Simulation summary

Sb2TeS2 (space group R-3m); strained cells' levels (r2SCAN, without spin-orbit coupling); electron deformation potential: 3.4 eV
Ca4FeAl5Si6O26H2 (space group Pm, No. 6); r2SCAN+U; mass per unit volume: 3.41 g/cm³; energy relative to competing phases: 2 meV per atom
SnGd2I2 (space group R-3m, No. 166); r2SCAN+rVV10; site magnetic moment (max.): 7.10 μ_B; magnetisation μ0M: 0.00 T; ferromagnetic stabilization energy relative to the lowest competing magnetic order: -17 meV per magnetic atom
Sn4S5(001) (space group I4/m, No. 87); r2SCAN+rVV10; work function Φ: 4.67 eV
Ag4Mg3(112) (space group I4/mmm, No. 139); r2SCAN; surface energy σ: 1.02 J m-2
Mn2Co4GaGe (space group R-3m), j: 0.55, double counting: fixed, bands: r2scan, kelvin: 600; r2SCAN+DMFT at 600 K with J = 0.55 eV and a fixed double counting; relative resistivity variation (assumed scattering rate 1/τ → 0.1/τ): 15 %; thermoelectric power factor S²σ of the paramagnetic phase at 600 K from DMFT: 1.6 μW/(cm K²); electronic thermal conductivity κe in the paramagnetic state at 600 K from DMFT: 8.5 W/(m K)
Y3ZrO6 (space group R-3); the Bethe-Salpeter equation for an X-ray absorption spectrum (on r2SCAN's bands) (remark: at one of O's 2 sites); σ_abs at the first O K-edge XAS peak (BSE): 1.63 Mb
Zn3Te2Se (space group Cc, No. 9); HSE06; calculated Eg^dir: 2.16 eV
Ti2HfN2(01-15) (space group R-3m, No. 166); r2SCAN; surface energy σ: 1.77 J m-2
Bi3Sc4Se (space group R-3m, No. 166), spin-orbit: if heavy; the Boltzmann equation for a metal (on r2SCAN's electron-phonon coupling, with PBEsol's spin-orbit correction); r2SCAN electron-phonon resistivity at 300 K, SOC-corrected where applicable: 63.23 uOhm cm; electron-phonon resistivity at 300 K along the direction of highest conductivity: 50.14 uOhm cm; ratio of the largest to the smallest principal resistivity: 2.64; electronic mean free path ℓ at T = 300 K from r²SCAN, with any spin–orbit coupling correction included: 5.4 nm; Drude relaxation time at 300 K (r2SCAN, with any spin-orbit correction): 11.6 fs; r2SCAN resistivity of a square wire of width 8 nm at 300 K, including any spin-orbit correction: 77.1 uOhm cm
MoZr3N6 (space group Cmc21, No. 36); G0W0 with spin-orbit coupling; calculated electronic band gap: 2.41 eV
parsonsite (Pb2UO10P2); HISS; calculated HISS band gap: 4.49 eV; calculated HISS minimum direct gap minus fundamental gap: 0.00 eV